Calculated properties

| compound | symmetry | system | theory | remark | result |
|---|---|---|---|---|---|
| MoNb2Ta2C5 | #166 | biaxial ε∥ = +2%, (0001) plane | PET-MAD-S 1.6 (machine-learned potential) | - | energy relative to the unstrained structure 10.03 meV per atom; average of the two in-plane principal stresses (tension taken as positive) 7.726 GPa |
| MoWN2 | #8 | - | PET-MAD-S 1.6 (machine-learned potential) | - | ΔHf -0.45 eV per atom |
| Zr5Hf2CN6 | #8 | - | GGA-PBE | - | D(E) averaged from about 0.4 eV below to about 0.4 eV above EF 0.288 states/eV per atom |
| Al2BiLaO6 | #155 | - | r²SCAN | - | effective mass of electrons 0.33 mₑ |
| TiSi3O8 | P3m1 | P3m1 order with 50% unlike pairs | GGA-PBEsol | - | lattice constant a 5.377 Å; lattice parameter c 8.968 Å; D_calc 1.924 g/cc; avg. NN distance rNN 1.628 Å |
| Fe8Ta3Sc | #156 | FM spin arrangement | GGA-PBE | doubtful | net magnetic moment μ 0.85 Bohr magnetons per atom |
| Al4GeO8 | #12 | - | LDA | - | effective mass of electrons 0.42 mₑ |
| wurtzite gallium arsenide | - | - | LAK | - | energy relative to zinc blende 13.71 meV per atom |
| NiZr2 | #140 | at a pressure of 2 GPa | r²SCAN | - | D(E) averaged from about 0.2 eV below to about 0.2 eV above EF 0.898 states/eV per atom |
| Pt2SSe3 | - | isolated sheet, ε_biax = +1% in plane | GFN1-xTB (tight binding) | - | energy relative to the unstrained structure 1.731 meV per atom; mean normal membrane stress (tension positive) 0.697 N/m |
| HgCdTe2 | #156 | - | PET-OMat-S (machine-learned potential) | - | atomic volume 36.7 Å³ per atom |
| Hf3VSe8 | - | sheet, +1.6% biaxial strain in its plane | GGA-PBEsol | doubtful | avg. NN distance rNN 2.581 Å; z_max − z_min of the atomic positions 3.204 Å; minimum first-shell distance around V 2.532 Å; longest V bond length in the first coordination shell 2.532 Å |
| Sn2Ge2SSe3 | #6 | - | r²SCAN | - | hole effective mass (harmonic mean over directions) 0.571 mₑ |
| SnZr2HfS8 | #12 | biaxial ε∥ = +3%, (001) plane | GGA-PBE | - | longest Sn bond length in the first coordination shell 2.612 Å; (001) out-of-plane strain -1.371 % |
| RuSnBa2O6 | #225 | - | SevenNet-l3i5 (machine-learned potential) | - | ΔHf -1.91 eV per atom |
| zinc metagermanate ilmenite | - | at a pressure of 3 GPa | PBEsol+D3(BJ) | - | calculated Eg (direct) 2.572 eV |